Computed values

Crystal	Symmetry	System	Method	Remark	Result
InGaZnO4	P2/m	V_Ga defect, cation-ordered structure, total magnetic moment 1 μB for q = -2 and 0 μB for q = -3	DFT-r2SCAN	one charge is never the lowest (negative U); the same atoms are lower as another defect; less sure for a partly filled level	mass-weighted displacement ΔQ between the charge states (-2/-3) 1.19 amu^½ Å; largest displacement of an atom between the charge states (-2/-3) 0.07 Å
m-HfO2	-	C_i defect, total magnetization (μB): 0 for q = 0, 1 for q = -1, metastable minimum for q = -1	DFT-r2SCAN	one charge is never the lowest (negative U)	mass-weighted displacement ΔQ between the charge states (0/-1) 4.27 amu^½ Å; largest displacement of an atom between the charge states (0/-1) 0.43 Å
beta-Ga2O3	-	Cr_Ga defect, at the Ga site with 6 O neighbors (average distance 2.00 Å), spin moment 1 μB in the +2 charge state and 2 μB in the +1 charge state, with the +2 charge state in a metastable structure	DFT-r2SCAN	may be a broken-symmetry spin state; one charge would lose its carrier to a band	mass-weighted displacement ΔQ between the charge states (+2/+1) 1.53 amu^½ Å; largest displacement of an atom between the charge states (+2/+1) 0.09 Å
hexagonal GaN	-	Rh_Ga defect, total spin moment of 1 μB in the +1 charge state and 2 μB in the 0 charge state	DFT-HSE06	-	mass-weighted displacement ΔQ between the charge states (+1/0) 1.44 amu^½ Å; largest displacement of an atom between the charge states (+1/0) 0.15 Å
beta-Si3N4	P63/m	Re_Si defect, total spin moment of 0 μB in the -3 charge state and 1 μB in the -4 charge state	HISS	one charge is never the lowest (negative U); an unsure charge correction	mass-weighted displacement ΔQ between the charge states (-3/-4) 3.44 amu^½ Å; largest displacement of an atom between the charge states (-3/-4) 0.51 Å
diamond cubic Si	Fd-3m	Ga_Si–Pt_Si, total spin moment of 1 μB in the 0 charge state and 0 μB in the -1 charge state	DD-r²SCAN	the spin is unsure	mass-weighted displacement ΔQ between the charge states (0/-1) 2.85 amu^½ Å; largest displacement of an atom between the charge states (0/-1) 0.15 Å
α-quartz SiO2	P3221	Si_i defect, total spin moment of 1 μB in the +3 charge state and 0 μB in the +2 charge state	DD-r²SCAN	one charge is never the lowest (negative U); an unsure charge correction	mass-weighted displacement ΔQ between the charge states (+3/+2) 3.85 amu^½ Å; largest displacement of an atom between the charge states (+3/+2) 0.28 Å
O_i near the SiO2/Si3N4 interface	-	1.9 Å deep in the amorphous SiO2 measured from interface #1, number of Si bonds 2 for charge +2 e and 2 for charge -2 e	DFT-HSE06	one site in one model; includes a wider rearrangement of the stack; the defect moves or rebonds away from this site; this method missed its lab check; includes rebonding	mass-weighted displacement ΔQ between the charge states (0/-2) 21.3 amu^½ Å
alpha-Al2O3	-	Sb_Al defect, total spin moment of 0 μB in the +2 charge state and 1 μB in the +1 charge state	HISS	one charge is never the lowest (negative U)	mass-weighted displacement ΔQ between the charge states (+2/+1) 2.30 amu^½ Å; largest displacement of an atom between the charge states (+2/+1) 0.20 Å
interstitial H near the interface of amorphous HfO2 on amorphous InGa3Zn2O8	-	3.3 Å into the amorphous InGa3Zn2O8 from interface 2, bonded to 1 O at charge +1, bonded to 1 O at charge -1	DFT-HSE06	one site in one model; one charge is only metastable; the glass itself may hold the carrier; includes a wider rearrangement of the stack; the H stays a proton, with its electrons on the stack's own atoms; not converged with the cell's size; its depth differs with its charge; this method missed its lab check; includes rebonding	mass-weighted displacement ΔQ between the charge states (+1/-1) 25.1 amu^½ Å
substitutional Zn on an Hf site near the amorphous HfO2/amorphous InGaZn4O7 interface	-	within a-HfO2, 1.0 Å beyond interface 1, first shell of 5 O	DFT-HSE06	one site in one model; this method missed its lab check; includes rebonding	mass-weighted displacement ΔQ between the charge states (+2/0) 15.1 amu^½ Å
near-interfacial H_i defect in an a-HfO2/a-In3GaZn2O8 stack	-	on the a-HfO2 side, 2.9 Å from interface 2, bonds: 1 O at charge +1, 2 Hf and 1 Zn at charge -1	DFT-HSE06	one site in one model; one charge is only metastable; its depth differs with its charge; this method missed its lab check; includes rebonding	mass-weighted displacement ΔQ between the charge states (+1/-1) 13.8 amu^½ Å
diamond-cubic Ge	Fd-3m	Pt on Ge's site, net spin 0 μB at charge 0 and 1 μB at charge -1	DD-r²SCAN	the spin is unsure	mass-weighted displacement ΔQ between the charge states (0/-1) 5.03 amu^½ Å; largest displacement of an atom between the charge states (0/-1) 0.19 Å
H_i near the a-HfO2/1L-MoS2 interface	-	0.2 Å from interface 1 in a-HfO2, bonded to 1 O for q = +1 and to 1 Hf for q = -1	HSE06+D3(BJ)	one site in one model; one charge is only metastable; this method missed its lab check; includes rebonding	mass-weighted displacement ΔQ between the charge states (+1/-1) 13.2 amu^½ Å
zincite (ZnO)	-	Pd_Zn defect, total spin moment of 3 μB in the +1 charge state and 2 μB in the 0 charge state	DD-r²SCAN	-	mass-weighted displacement ΔQ between the charge states (+1/0) 2.72 amu^½ Å; largest displacement of an atom between the charge states (+1/0) 0.21 Å
4H-SiC	-	V_Si–V_Si, at two h-type Si lattice sites, spin moment 6 μB in the -2 charge state and 5 μB in the -3 charge state, the -2 state being metastable rather than the lowest-energy form	DFT-HSE06	the same atoms are lower as another defect; the spin is unsure; the pair isn't bound at some charges	mass-weighted displacement ΔQ between the charge states (-2/-3) 0.73 amu^½ Å; largest displacement of an atom between the charge states (-2/-3) 0.07 Å
C	Fd-3m	Cu_C defect, total spin moment of 2 μB in the +1 charge state and 3 μB in the 0 charge state	HISS	the spin is unsure	mass-weighted displacement ΔQ between the charge states (+1/0) 0.92 amu^½ Å; largest displacement of an atom between the charge states (+1/0) 0.10 Å
HfZrO4	Pc	Mn on Hf's site, net spin 4 μB at charge -1 and 5 μB at charge -2	DFT-HSE06	-	mass-weighted displacement ΔQ between the charge states (-1/-2) 2.79 amu^½ Å; largest displacement of an atom between the charge states (-1/-2) 0.21 Å
O vacancy near an interface of the ZrO2/SiO2/Si(001) stack	-	in a-SiO2, 2.2 Å from the Si(001)/SiO2 interface (top Si face, interface 1), site bonded to 2 Si	DFT-HSE06	one site in one model; one charge is only metastable; not converged with the cell's size; this method missed its lab check; includes rebonding	mass-weighted displacement ΔQ between the charge states (+2/0) 9.3 amu^½ Å
monoclinic ZrO2	P21/c	Os_Zr defect, total magnetization (μB): 1 for q = -3, 0 for q = -4, metastable minimum for q = -3	DD-r²SCAN	one charge is never the lowest (negative U)	mass-weighted displacement ΔQ between the charge states (-3/-4) 2.01 amu^½ Å; largest displacement of an atom between the charge states (-3/-4) 0.14 Å
zinc-blende SiGe	-	N_Si defect, ordered alloy, total magnetic moment 0 μB for q = +1 and 1 μB for q = 0	HISS	-	mass-weighted displacement ΔQ between the charge states (+1/0) 0.67 amu^½ Å; largest displacement of an atom between the charge states (+1/0) 0.02 Å